Calculated properties

Compound; Symmetry; Method; Result
orthorhombic SZO; #74; r2SCAN; electron effective mass 0.66 electron masses
Hf2V3W; R-3m; r2SCAN; "reflectance (450 nm) 62 %; reflectance (550 nm) 63 %; reflectance (633 nm) 58 %; reflectance (650 nm) 57 %"